Pd₂S₂IBr₃ (space group No. 6) was studied in rVV10, where its mean atomic volume equals 24.7 Å³/atom.